Computed values

When Ga substituting for Al (next to 6 Al and 6 Hf) in ZrHf3Al2N2 [P3m1] (25% Ga) is calculated with MS2, the mean density of states in a window of roughly ±0.4 eV centred on EF is 0.327 states/eV per atom.
We ran DFT (r2SCAN) on a neutral Nb self-interstitial (Nb_i) in NbSi2C3 [P3m1, no. 156] (24-atom cell) and found that its mean density of states in a window of roughly ±0.4 eV centred on EF is 0.236 states/eV per atom.
We ran r2SCAN+D3(BJ) on Li6ZnGa2 [C2/m, no. 12] and found that its mean density of states in a window of roughly ±0.4 eV centred on EF is 0.334 states/eV per atom.
We ran DFT (r2SCAN) on Au on the Ni site (Au_Ni) (site 7 of 8) in Ni8GeSi3 [Pm, no. 6] (12.5% Au) and found that its mean density of states in a window of roughly ±0.4 eV centred on EF is 0.421 states/eV per atom.
We ran DFT (PBEsol) on TiPtSe2Te2 [P-3m1, no. 164] and found that its mean density of states in a window of roughly ±0.4 eV centred on EF is 0.599 states/eV per atom and its highest spin magnetic moment among all atomic sites is 0.000 μ_B.
When Bi on the Se site (Bi_Se) (site 2 of 4) in TaW3Se8 [Pmm2, no. 25] (6.25% Bi) is calculated with rev-vdW-DF2, the mean density of states in a window of roughly ±0.4 eV centred on EF is 0.246 states/eV per atom.
When NbMoSe3Te [P3m1] is calculated with r2SCAN+D3(BJ), the mean density of states in a window of roughly ±0.4 eV centred on EF is 0.427 states/eV per atom.
When neutral antisite vanadium on the Si sublattice in cubic trivanadium silicide (32-atom cell) is calculated with DFT (PBE) (remark: doubtful: the average over energy may be far from the value at the Fermi level itself, and can even change the other way), the mean density of states in a window of roughly ±0.4 eV centred on EF is 1.124 states/eV per atom.
We ran WC on Pt on the Co site (Pt_Co) in Fe5Co2 [Fmmm, no. 69] (under +1.2% of biaxial strain in the (001) plane ({110} on the underlying cubic axes), 25% Pt) and found that its mean density of states in a window of roughly ±0.4 eV centred on EF is 0.930 states/eV per atom, its spin polarisation in the vicinity of the Fermi level is -38.76 %, its total spin magnetic moment of the cell is 31.62 μ_B and its highest spin magnetic moment among all atomic sites is 2.736 μ_B.
We ran DFT (PBE) on a neutral vacancy on the O sublattice (V_O) (4-fold site) in calcium iridate [Cmcm, no. 63] (30-atom cell) and found that its mean density of states in a window of roughly ±0.4 eV centred on EF is 0.518 states/eV per atom, its spin polarisation in the vicinity of the Fermi level is -8.95 % and its highest spin magnetic moment among all atomic sites is 0.354 μ_B.
When full-Heusler VCo2Sn is calculated with DFT (PBEsol), the mean density of states in a window of roughly ±0.4 eV centred on EF is 1.076 states/eV per atom, the spin polarisation in the vicinity of the Fermi level is 26.58 % and the highest spin magnetic moment among all atomic sites is 1.041 μ_B.
When Ca3Sr [Pm-3m, no. 221] is calculated with DFT (r2SCAN), the mean density of states in a window of roughly ±0.4 eV centred on EF is 1.110 states/eV per atom.